Calculated properties

1. orthorhombic SrSiO3 (010) (Pna21), 5.6 Å thick layer: LDA (remark: doubtful: it includes the strain energy of another functional's geometry) surface energy 0.7 J/m²
2. NaMg2AlS4 (I-42m), (100) surface, 12.0 Å film: r2SCAN+rVV10 surface energy 0.9 J/m²
3. cubic CdO (111) (Pm-3n), 3.6 Å thick layer: BLYP surface energy 0.5 J/m² [measured: CdO (Fm-3m): mean surface energy 0.5 J/m² (rough surface enthalpy from heat of dissolution of powder, heat of solution calorimetry)]
4. wurtsalt ZnZrN2 (11-20), 6.5 Å thick layer: r2SCAN surface energy 1.5 J/m²
5. Y2AgSe (Cmcm), (110) surface, 11.7 Å film: r2SCAN surface energy 1.2 J/m²
6. La4AuAg2Ga (R-3m), (10-10) surface, 7.6 Å film: SG4 (remark: doubtful: it includes the strain energy of another functional's geometry) surface energy 1.0 J/m²
7. Ga4BAs3Sb2 (R3m), (11-20) surface, 4.0 Å film: PBEsol surface energy 0.5 J/m²
8. cubic Rh2NiAl (110) (Fm-3m), 4.2 Å thick layer: r2SCAN surface energy 2.1 J/m²
9. monoclinic CoCu2Al4 (110) (C2/m), 7.9 Å thick layer: r2SCAN+rVV10 surface energy 1.5 J/m²
10. rhombohedral MgCN2 (10-10) (R-3m), 7.5 Å thick layer: r2SCAN+rVV10 surface energy 1.7 J/m²
11. NiZn2Al6 (P-62m), (10-10) surface, 17.9 Å film: LDA (remark: doubtful: it includes the strain energy of another functional's geometry) surface energy 1.1 J/m²
12. VCoNi2Si5 (Imm2), (100) surface, 5.7 Å film: r2SCAN+rVV10 surface energy 2.1 J/m²